TaGaOCl4 [C2], sheet, 3 layers by r2SCAN => electron affinity (EA) 5.1 eV
K2ZnF4 [I4/mmm], S substituting for F (6-fold site), 1 in 20 by PBEsol => cell spin magnetic moment 1 Bohr magnetons, highest spin moment of any atom 0.564 Bohr magnetons
In2Sn intermetallic [C2/m, #12] by PBEsol => V/N 26 Å³/atom
RuNiGaAl intermetallic [Pmmm, #47], point defect Ni_Al^×, 32-atom host supercell by r2SCAN => DOS near E_F (about ±0.4 eV) 0.330 states/eV per atom
VPd2Zn intermetallic [P4/mmm, #123], point defect Pd_Zn^×, 32-atom host supercell, chemical potentials taken from the elemental phases by PET-OMAD-S (machine-learned potential) => formation energy E_f 0.4 eV
M-type TaLuO4, point defect Fe_Ta, sublattice concentration 1/4 by AM05 (remark: doubtful) => calculated max. energy gap near E_F 0.980 eV
ZrNbRu2 intermetallic [Fm-3m, #225], point defect Zr_Ru^×, 32-atom host supercell by LDA => DOS near E_F (about ±0.4 eV) 0.825 states/eV per atom
TiNb3Al6Pt6 intermetallic [Pmm2, #25] by PET-OMAD-S (machine-learned potential) => V/N 15 Å³/atom
Co2ZrTi2Ge4 (cobalt zirconium titanium germanide) [C2/m, #12] by r2SCAN+rVV10 (remark: doubtful: it includes the strain energy of another functional's geometry) => E_f -0.5 eV/atom
SbTe5 [P2/m, #10], point defect V_Te^× (next to 6 Te), 48-atom supercell, Sb-rich conditions by PBEsol => formation energy E_f 0.9 eV
ordered Mg0.5Hg0.5Te [P3m1, #156] by r2SCAN => hole effective mass m_h* harmonically averaged over directions 0.183 mₑ
CuBC4N4 [P-43m, #215], point defect Se_N, Se doping level: 12.5% by HLE17 => cell spin magnetic moment 0.998 Bohr magnetons, highest spin moment of any atom 0.572 Bohr magnetons